| Formula | Symmetry | Method | Remark | Computed blueshift of the absorption onset from the bandgap [eV] | Direct optical absorption onset E_onset at 10 μm⁻¹ [eV] | Linear absorption coefficient (direct transitions, 589 nm) [per μm] | Ideal PCE at 0.5 μm absorber thickness (direct transitions only) [%] |
|---|---|---|---|---|---|---|---|
| K2Pd3PtSe6 | R-3m | r2SCAN+rVV10 shifted to the HSE06 gap | - | 0.19 | 2.08 | 12 | 22.9 |
| Sb3SeBr4Cl3 | P3m1 | r2SCAN+rVV10 shifted to the HSE06 gap | - | 0.35 | 2.96 | 0.00 | 5.9 |
| LuYCr2O8 | F222 | r2SCAN+U shifted to the HSE06 gap | - | 0.40 | 2.32 | 0.00 | 9.4 |
| BaYbI4 | P2/m | r2SCAN shifted to the HSE06 gap + SOC | - | 0.00 | 6.37 | 0.00 | 16.1 |
| RbSmTe2 | R-3m | r2SCAN+rVV10 shifted to the HSE06 gap | 4f levels left out | 0.87 | 2.87 | 0.00 | 4.8 |
| Na4ZnPd3O8 | C2/m | r2SCAN shifted to the HSE06 gap | - | 0.52 | 2.75 | 0.00 | 14.0 |
| Ba2TiNbS6 | R-3m | r2SCAN shifted to the HSE06 gap | - | 0.31 | 0.86 | 25 | 12.2 |
| CsV2O4(IO3)3 | Ima2 | r2SCAN shifted to the HSE06 gap | - | 0.03 | 3.25 | 0.00 | 7.8 |
| C10H10F6N2PPd | P-1 | r2SCAN+rVV10 shifted to the HSE06 gap | - | 0.01 | 2.68 | 0.00 | 8.0 |
| K3Mn2PaSe6 | C2/m | r2SCAN+rVV10 shifted to the HSE06 gap | - | 0.06 | 2.76 | 0.00 | 10.5 |
| AgGeSbO5 | C2/c | r2SCAN shifted to the HSE06 gap | - | 0.87 | 4.97 | 0.00 | 7.1 |
| BaBeAsH | P4/nmm | r2SCAN shifted to the HSE06 gap | - | 0.35 | 2.91 | 2.1 | 22.0 |
| RbPuSe4 | P4/nbm | r2SCAN+rVV10 shifted to the HSE06 gap | - | 0.08 | 2.70 | 5.2 | 24.4 |
| CsRbCuBr4 | P21/m | r2SCAN+rVV10 shifted to the HSE06 gap | - | 0.09 | 1.68 | 1.3 | 25.6 |
| Sr5Cu2N4 | P4/ncc | r2SCAN shifted to the HSE06 gap | - | 0.04 | 1.18 | 5.7 | 24.3 |
| Pb3CuO4 | Cmcm | r2SCAN+rVV10 shifted to the HSE06 gap | - | 0.07 | 2.71 | 0.00 | 9.0 |
| Tl2GeBr4 | C2/m | r2SCAN+rVV10 shifted to the HSE06 gap | - | 0.25 | 3.41 | 0.00 | 12.9 |
| ordered Ta0.5Nb0.5RuSb | Pm | r2SCAN shifted to the HSE06 gap | - | 1.16 | 2.41 | 0.36 | 8.8 |
| Cs2SnIBr5 | I4mm | r2SCAN+rVV10 shifted to the HSE06 gap | - | 0.39 | 3.63 | 0.51 | 17.4 |
| K2Na2OsO6 | C2/m | r2SCAN shifted to the HSE06 gap | - | 0.29 | 3.32 | 0.00 | 6.5 |
| ThTe3 | Cmcm | r2SCAN+rVV10 shifted to the HSE06 gap | - | 0.71 | 1.88 | 12 | 13.6 |
| Cs4IrO4 | C2/m | r2SCAN shifted to the HSE06 gap | - | 0.04 | 3.88 | 0.00 | 8.7 |
| Ca3Mg2Cu2P4 | P-3m1 | r2SCAN shifted to the HSE06 gap | - | 1.07 | 2.60 | 1.8 | 8.0 |
| Cs2Rb3UO6 | C2/m | r2SCAN shifted to the HSE06 gap | - | 0.05 | 0.98 | 1.9 | 19.0 |